Computed values

Q: What does LAK on r2SCAN geometries give for an O vacancy holding one H (charge 0; with one electron trapped on metals) in a-InGaZnO₄ (remark: not checked against measurements; a learned potential made the glass; such forms are almost never the stable ones; most sites may ionize in a larger cell; some sites aren't minima in HSE06; some sites ionize in HSE06; some sites have a separate and much higher structure than the next lower charge's)?
A: The standard deviation of the whole ESR pattern from In, Ga and H hyperfine splittings (mean over 34 sites) is 324.6 mT, the standard deviation of the whole ESR pattern from In, Ga and H hyperfine splittings (lowest of 34 sites) is 8.9 mT, the standard deviation of the whole ESR pattern from In, Ga and H hyperfine splittings (highest of 34 sites) is 824.8 mT and the scatter (1σ) of the standard deviation of the whole ESR pattern from In, Ga and H hyperfine splittings (over 34 sites) is 244.8 mT.

Q: What does LAK on r2SCAN geometries give for an O vacancy (charge +1; the missing O was bonded to 2 In and 1 Ga; nearest metals In at 1.8 Å, In at 2.2 Å, Ga at 2.8 Å, In at 3.2 Å and In at 3.5 Å) in amorphous In-Ga-Zn oxide (In:Ga:Zn = 10:1:1) (remark: not checked against measurements; a learned potential made the glass; it may ionize in a larger cell; this form is never the stable one in HSE06)?
A: The standard deviation of the whole ESR pattern from In, Ga and H hyperfine splittings is 467.7 mT, the standard deviation of the whole ESR pattern from In, Ga and H hyperfine splittings (without the nucleus that adds most) is 15.5 mT and the participation ratio of the spin (as a share of a cell of about 180 atoms) is 0.032.

Q: What does HSE06 on r2SCAN geometries give for an O vacancy holding one H (charge 0; as H on metal; the missing O was bonded to 2 Ga and 2 Zn; nearest metals Ga at 1.8 Å, Ga at 2.1 Å, Zn at 2.5 Å, Zn at 2.9 Å and Zn at 2.9 Å) in a-In–Ga–Zn–O with cation ratio In:Ga:Zn = 1:3:6 (remark: not checked against measurements; a learned potential made the glass; this form is never the stable one in HSE06)?
A: The standard deviation of the whole ESR pattern from In, Ga and H hyperfine splittings is 77.2 mT, the standard deviation of the whole ESR pattern from In, Ga and H hyperfine splittings (without the nucleus that adds most) is 51.1 mT and the participation ratio of the spin (as a share of a cell of about 150 atoms) is 0.053.

Q: What does LAK on r2SCAN geometries give for an O vacancy holding one H (charge 0; as H on metal; the missing O was bonded to 1 Ga and 2 Zn; nearest metals Zn at 1.6 Å, Ga at 1.9 Å, Zn at 1.9 Å, Ga at 3.3 Å and Ga at 3.4 Å) in amorphous Ga-Zn mixed oxide with a molar Ga-to-Zn ratio of 1:1 (remark: not checked against measurements; a learned potential made the glass; this form is never the stable one in HSE06)?
A: The standard deviation of the whole ESR pattern from In, Ga and H hyperfine splittings is 133.2 mT, the standard deviation of the whole ESR pattern from In, Ga and H hyperfine splittings (without the nucleus that adds most) is 6.0 mT and the participation ratio of the spin (as a share of a cell of about 160 atoms) is 0.031.

Q: What does HSE06 on r2SCAN geometries give for an O vacancy holding one H (charge 0; as H on metal; the missing O was bonded to 3 Ga and 1 Zn; nearest metals Ga at 1.7 Å, Ga at 1.9 Å, Ga at 2.5 Å, Zn at 2.7 Å and Ga at 3.6 Å) in a-In–Ga–Zn–O with cation ratio In:Ga:Zn = 1:4:1 (remark: not checked against measurements; a learned potential made the glass; it may ionize in a larger cell; this form is never the stable one in HSE06)?
A: The standard deviation of the whole ESR pattern from In, Ga and H hyperfine splittings is 691.9 mT, the standard deviation of the whole ESR pattern from In, Ga and H hyperfine splittings (without the nucleus that adds most) is 22.8 mT and the participation ratio of the spin (as a share of a cell of about 170 atoms) is 0.028.

Task: estimate the r2SCAN meta-GGA result for an O vacancy holding one H (charge 0; with one electron trapped on metals) in a-In–Ga–Zn–O with cation ratio In:Ga:Zn = 1:1:2 (remark: not checked against measurements; a learned potential made the glass; such forms are almost never the stable ones; some sites may ionize in a larger cell; some sites have a separate and much higher structure than the next lower charge's).
Answer: standard deviation of the whole ESR pattern from In, Ga and H hyperfine splittings (mean over 22 sites) 276.7 mT, standard deviation of the whole ESR pattern from In, Ga and H hyperfine splittings (lowest of 22 sites) 24.1 mT, standard deviation of the whole ESR pattern from In, Ga and H hyperfine splittings (highest of 22 sites) 600.1 mT and scatter (1σ) of the standard deviation of the whole ESR pattern from In, Ga and H hyperfine splittings (over 22 sites) 201.5 mT

Q: What does r2SCAN meta-GGA give for an O vacancy with one H 3.4 Å away (charge 0; as H on metal; the missing O was bonded to 1 In, 2 Ga and 1 Zn; the metals nearest to the vacant site are In at 1.8 Å, Zn at 2.0 Å, Ga at 2.5 Å, Ga at 3.2 Å and Ga at 3.3 Å) in a-In–Ga–Zn–O with cation ratio In:Ga:Zn = 1:2:1 (remark: not checked against measurements; a learned potential made the glass; this form is never the stable one in HSE06)?
A: The standard deviation of the whole ESR pattern from In, Ga and H hyperfine splittings is 516.8 mT, the standard deviation of the whole ESR pattern from In, Ga and H hyperfine splittings (without the nucleus that adds most) is 6.6 mT and the participation ratio of the spin (as a share of a cell of about 170 atoms) is 0.030.

Task: estimate the r2SCAN meta-GGA result for an O vacancy with one H 4.2 Å away (charge 0; as H on metal; the missing O was bonded to 2 In and 1 Ga; the metals nearest to the vacant site are Ga at 1.9 Å, Zn at 1.9 Å, Zn at 2.3 Å, In at 3.1 Å and Ga at 3.8 Å) in amorphous In-Ga-Zn oxide (In:Ga:Zn = 1:3:2) (remark: not checked against measurements; a learned potential made the glass; this form is never the stable one in HSE06).
Answer: standard deviation of the whole ESR pattern from In, Ga and H hyperfine splittings 26.5 mT, standard deviation of the whole ESR pattern from In, Ga and H hyperfine splittings (without the nucleus that adds most) 10.7 mT and participation ratio of the spin (as a share of a cell of about 170 atoms) 0.050

Task: estimate the r2SCAN meta-GGA result for an O vacancy with one H 2.4 Å away (charge 0; as H on metal; the missing O was bonded to 1 Ga and 3 Zn; the metals nearest to the vacant site are Ga at 1.7 Å, Zn at 2.1 Å, Zn at 2.1 Å, Zn at 2.5 Å and Ga at 3.2 Å) in amorphous Ga-Zn oxide (Ga:Zn = 1:5) (remark: not checked against measurements; a learned potential made the glass; this form is never the stable one in HSE06).
Answer: standard deviation of the whole ESR pattern from In, Ga and H hyperfine splittings 86.4 mT, standard deviation of the whole ESR pattern from In, Ga and H hyperfine splittings (without the nucleus that adds most) 1.2 mT and participation ratio of the spin (as a share of a cell of about 150 atoms) 0.039